{"compound": "amorphous GaZnO_x (Ga/Zn = 5/1)", "system": "O atom (bonded to 3 Ga; 2.38 Å from the defect) at interstitial H (charge -1; as H on metal; nearest metals Ga at 1.7 Å, Ga at 2.0 Å, Ga at 2.2 Å, Ga at 2.7 Å and Ga at 2.9 Å)", "method": "DFT-r2SCAN", "remark": "not checked against measurements; a learned potential made the glass; usually not the lowest form at this charge; without the cell's charged background, about 0.2 eV higher per unit of positive charge; with the core hole its sign may differ", "initial-state O 1s binding-energy shift (relative to its element's mean in the defect-free film) [eV]": -0.11, "initial-state O 1s binding-energy shift (relative to the same atom without the defect) [eV]": -0.36}
{"compound": "aqueous complexation reaction [Sn(OH)6]²⁻ + C3H4O4 = [Sn(C3H2O4)(OH)4]²⁻ + 2 H2O", "system": "ligand, in any protonation state: malonate", "method": "PBE0-D3(BJ)/SMD//B3LYP-D4 with 12 explicit outer waters", "remark": "not checked against measurements, and ωB97M-V/SMD's mean absolute error on binding constants is 1.8 log units", "log10 of the equilibrium constant at 25 °C": 11.1}
{"compound": "threefold-coordinated Si with two O and one Si neighbours and an unpaired dangling bond, near the SiO2/Si(110) interface", "system": "1.4 Å into the amorphous SiO2 from interface 1, total charge 0, reaction: Si• + H2O → Si-OH + H", "method": "HISS + transition-state theory with a kT/h prefactor", "remark": "one path at one site in one model; the released atom ends up bonded, not free; an end point may not be fully relaxed; more than one step, with one saddle converged; not checked against measurements", "log10 of the zero-point-corrected reverse rate per second (at 125 °C)": -1.2, "log10 of the zero-point-corrected reverse rate per second (at 400 °C)": 4.8}
{"compound": "gas-phase reaction AlH3(NMe3) → AlH(NMe3) + H2", "method": "r2SCAN-D4//PBE0-D3(BJ)", "remark": "not checked against measurements", "reaction enthalpy at 298 K [kJ/mol]": 198.8}
{"compound": "amorphous HfO2 with 6.7 F per nm²", "system": "C atom (bonded to 2 C and N) of intact adsorbed aniline, coverage 0.84 per nm²", "method": "r2SCAN ΔSCF on r2SCAN+rVV10 geometries", "remark": "not checked against measurements; one small patch, and a learned potential made the glass; the surface is metastable, as it has a lower form", "core-level C 1s binding-energy shift (relative to C bonded to N and 2 C in gaseous aniline) [eV]": 0.74, "initial-state part of the C 1s shift (relative to C bonded to N and 2 C in gaseous aniline) [eV]": 1.93, "final-state (screening) part of the C 1s shift (relative to C bonded to N and 2 C in gaseous aniline) [eV]": -1.19}
{"compound": "polar dissociation of an isolated MoH2F2 molecule by electron impact to isomerized MoH2F⁺ and F⁻", "method": "r2SCAN-D4//ωB97X-D3(BJ)", "remark": "not checked against measurements; a ground state's spin is unsure", "thermochemical threshold energy at 0 K [eV]": 10.59}
{"compound": "an adlayer of (CH3)3CN on Al-terminated Al3Ta(110)", "system": "1.86 nm² cell", "method": "rev-vdW-DF2", "remark": "not checked against measurements", "mean formation energy per adsorbate (0.5 per nm², against CH4(g), NH3(g) and H2(g)) [eV]": 1.54, "mean formation energy per adsorbate (1.1 per nm², against CH4(g), NH3(g) and H2(g)) [eV]": 1.51, "mean formation energy per adsorbate (1.6 per nm², against CH4(g), NH3(g) and H2(g)) [eV]": 1.59, "mean formation energy per adsorbate (2.2 per nm², against CH4(g), NH3(g) and H2(g)) [eV]": 1.63, "mean formation energy per adsorbate (2.7 per nm², against CH4(g), NH3(g) and H2(g)) [eV]": 1.70, "mean formation energy per adsorbate (3.2 per nm², against CH4(g), NH3(g) and H2(g)) [eV]": 1.85}
{"compound": "InGaZnO4 (amorphous)", "system": "O atom (bonded to 2 In and 2 Zn; 3.43 Å from the defect) at interstitial H (charge +1; as a hydroxyl; nearest metals Ga at 2.4 Å, In at 2.6 Å, Ga at 2.8 Å, Ga at 2.9 Å and Zn at 3.0 Å)", "method": "HSE06 on r2SCAN geometries", "remark": "such values missed their lab check; a learned potential made the glass; includes a lasting rearrangement of the glass", "quadrupole coupling C_Q of ¹⁷O [MHz]": 2.83}
{"compound": "gaseous CuCl(NH3)", "system": "name: amminechlorocopper", "method": "r2SCAN-D4//ωB97X-D3(BJ)", "remark": "not checked against measurements", "vertical electron affinity [eV]": 0.36, "adiabatic electron affinity [eV]": 0.40, "anion vertical detachment energy [eV]": 0.40}
{"compound": "interstitial O in a non-crystalline In-Ga-Zn mixed oxide (In:Ga:Zn = 3:1:2 by moles of metal)", "system": "at a site where it rests at charge 0 as a peroxide ion, with O bonded to Zn at 2.02 Å, and O bonded to Zn at 1.93 Å, Ga at 1.98 Å, In at 2.39 Å", "method": "DD-PBE0", "remark": "a learned potential made the glass; not checked against measurements, and a related check on crystals missed; one site in one model", "transition level below conduction band (0/-2) [eV]": 1.16, "transition level above valence band (0/-2) [eV]": 1.82}
{"compound": "cleavage of the Y–O bond by HCl in water for the YCl2(H2O)-OY(OH)2(H2O) cluster model of Y2O3", "system": "3 extra explicit H2O, [preassociated etchant] = 1 M, via initial coordination of the entering group to the metal", "method": "ωB97M-V/SMD//B3LYP-D4", "remark": "this method missed its lab check; includes the metal's uptake of water; the metal may hold too few waters; forms with a further bridge, which can be much lower, were left out", "Gibbs energy of the reactant complex relative to the separated reactants (25 °C) [kJ/mol]": -148.8, "Gibbs energy of the first transition state relative to the separated reactants (Y-Cl forms, 25 °C) [kJ/mol]": -130.7, "Gibbs energy of the first intermediate relative to the separated reactants (with the bond whole and a new group other than water on the metal, 25 °C) [kJ/mol]": -158.3, "Gibbs energy of the second transition state relative to the separated reactants (2 H transfers, 25 °C) [kJ/mol]": -95.3, "Gibbs energy of the second intermediate relative to the separated reactants (with the bond whole and a new group other than water on the metal, 25 °C) [kJ/mol]": -96.2, "Gibbs energy of the third transition state relative to the separated reactants (Y-O breaks, 25 °C) [kJ/mol]": -86.6}
{"compound": "Pt in place of one Ru atom 0.8 Å below the stepped Ru(10-15) surface", "method": "BEEF-vdW on rescaled rev-vdW-DF2 geometries", "remark": "the same calculation in rev-vdW-DF2 missed its lab check on pure metals", "substitution energy (Pt taken from solid Pt, Ru returned to solid Ru) [eV]": -0.49, "segregation energy (from the like site 3.9 Å deep, negative if this site is favored) [eV]": -0.53}
{"compound": "4H-SiC(11-20)/SiO2 interface structure", "system": "mean line of the regular Si atoms inside the 4H-SiC in a stack", "method": "HSE06 ΔSCF", "remark": "one small model of the interface", "core-level Si 2p binding energy (from the valence band maximum of 4H-SiC, calibrated to one measured line) [eV]": 99.23}
{"compound": "atomic B adlayer on Ir(211)", "system": "simulation cell of 1.09 nm² in the surface plane", "method": "RPBE//rev-vdW-DF2", "remark": "the surface itself rearranges", "mean formation energy per adsorbate (11.0 per nm², against BH3(g) and H2(g)) [eV]": -1.27, "mean formation energy per adsorbate (20.1 per nm², against BH3(g) and H2(g)) [eV]": -1.10}
{"compound": "the gas-phase reaction HMe-amd → CH3NC(CH3)NCH2 + H2", "system": "HMe-amd: N,N'-dimethylacetamidine", "method": "PBE0-D3(BJ)", "remark": "not checked against measurements", "reaction enthalpy at 298 K [kJ/mol]": 153.7, "reaction entropy at 298 K and 1 bar [J/(mol K)]": 123}
{"compound": "gaseous TaCl5(py)⁻", "system": "doublet, anion of: pentachloro(pyridine)tantalum", "method": "ωB97X-D3(BJ)", "Hirshfeld charge on the Ta atom [e]": 0.40, "least positive Hirshfeld charge on one Cl atom [e]": -0.33, "most positive Hirshfeld charge on one Cl atom [e]": -0.26, "Hirshfeld charge on the pyridine ligand [e]": 0.07, "Hirshfeld spin population on the Ta atom": 0.75, "lowest Hirshfeld spin population on one Cl atom": 0.00}